{"compound": "GSO (Gd2SiO5)", "system": "at T = 600 K", "method": "DFT (r2SCAN)", "median mean free path (MFP) of heat-conducting phonons [nm]": 3.3, "median vg of heat-carrying phonons [km/s]": 2.4, "median relaxation time τ of the heat carriers [ps]": 1.1}
{"compound": "Si1 Ta3", "space_group": "No. 86", "system": "at T = 600 K", "method": "DFT (r2SCAN)", "median mean free path (MFP) of heat-conducting phonons [nm]": 29, "median vg of heat-carrying phonons [km/s]": 2.2, "median relaxation time τ of the heat carriers [ps]": 19}
{"compound": "O5 Ru2", "space_group": "No. 12", "system": "at T = 600 K", "method": "DFT (r2SCAN)", "median mean free path (MFP) of heat-conducting phonons [nm]": 41, "median vg of heat-carrying phonons [km/s]": 3.1, "median relaxation time τ of the heat carriers [ps]": 10}
{"compound": "B2 F2 O3 Pb1", "space_group": "No. 157", "system": "at T = 600 K", "method": "DFT (r2SCAN)", "median mean free path (MFP) of heat-conducting phonons [nm]": 5.8, "median vg of heat-carrying phonons [km/s]": 2.7, "median relaxation time τ of the heat carriers [ps]": 4.3}
{"compound": "C1 N2 O2 Y2", "space_group": "No. 164", "system": "at T = 300 K", "method": "DFT (r2SCAN)", "median mean free path (MFP) of heat-conducting phonons [nm]": 23, "median vg of heat-carrying phonons [km/s]": 3.4, "median relaxation time τ of the heat carriers [ps]": 6.8}
{"compound": "Nb2 O6 Sn1", "space_group": "No. 160", "system": "at T = 300 K", "method": "DFT (r2SCAN)", "median mean free path (MFP) of heat-conducting phonons [nm]": 1.8, "median vg of heat-carrying phonons [km/s]": 1.7, "median relaxation time τ of the heat carriers [ps]": 1.0}
{"compound": "Sr3CaCu2O6", "space_group": "Cm", "system": "at 600 K", "method": "DFT (r2SCAN)", "median mean free path (MFP) of heat-conducting phonons [nm]": 12, "median vg of heat-carrying phonons [km/s]": 3.3, "median relaxation time τ of the heat carriers [ps]": 3.5}
{"compound": "Ba3 Co1 O9 Ru2", "space_group": "No. 63", "system": "at T = 300 K", "method": "r2SCAN+U", "median mean free path (MFP) of heat-conducting phonons [nm]": 23, "median vg of heat-carrying phonons [km/s]": 2.7, "median relaxation time τ of the heat carriers [ps]": 8.7}
{"compound": "In1 Ir1 O8 Sc2", "space_group": "No. 65", "system": "at T = 600 K", "method": "DFT (r2SCAN)", "median mean free path (MFP) of heat-conducting phonons [nm]": 18, "median vg of heat-carrying phonons [km/s]": 3.1, "median relaxation time τ of the heat carriers [ps]": 4.6}
{"compound": "Mg1 O4 S1", "space_group": "No. 62", "system": "at T = 300 K", "method": "DFT (r2SCAN)", "median mean free path (MFP) of heat-conducting phonons [nm]": 30, "median vg of heat-carrying phonons [km/s]": 3.2, "median relaxation time τ of the heat carriers [ps]": 9.1}
{"compound": "BaZnO2", "space_group": "Cmcm", "system": "at 600 K", "method": "DFT (r2SCAN)", "median mean free path (MFP) of heat-conducting phonons [nm]": 12, "median vg of heat-carrying phonons [km/s]": 2.5, "median relaxation time τ of the heat carriers [ps]": 4.8}
{"compound": "anticotunnite Li2O", "system": "at T = 300 K", "method": "DFT (r2SCAN)", "median mean free path (MFP) of heat-conducting phonons [nm]": 3.5, "median vg of heat-carrying phonons [km/s]": 4.5, "median relaxation time τ of the heat carriers [ps]": 0.74}